{"compound": "Si(110) surface with all other surface sites capped by H", "system": "reaction SiH3* + H* → SiH2* + H2(g) (elimination from an adsorbed fragment; the group's H leaves with the other site's H) at two bonded surface atoms (Ge-SiH3 and Ge-H), 1.25 nm² surface cell", "method": "r2SCAN+rVV10", "transition-state interatomic distance of the H–H bond made in the reaction [Å]": 0.82, "d(Si–H) at the TS (bond cleaved) [Å]": 2.09, "d(Ge–H) at the TS (bond cleaved) [Å]": 2.26, "lower bound on the magnitude of the imaginary frequency at the transition state [1/cm]": 264}
{"compound": "bare NiSi(010), in the setting Pnma, whose b is the shortest axis", "system": "surface Si atom (bonded to 4 Ni and Si, and to W of the adsorbate; 0.1 Å above the adsorbate-free surface's top heavy atom) beside reacted WCl6 (split into Cl4W (on Ni and Si) and 2 × Cl (on Si)), coverage 0.89 per nm²", "method": "RPBE ΔSCF on r2SCAN+rVV10 geometries", "remark": "its lab check passed, but had no case like this; the thin slab distorts; the surface is metastable, as it has a lower form; other products may be lower", "Fermi-referenced Si 2p3/2 XPS binding energy calibrated to a single measured peak [eV]": 99.17, "Si 2p3/2 CLS relative to the substrate component [eV]": -0.51}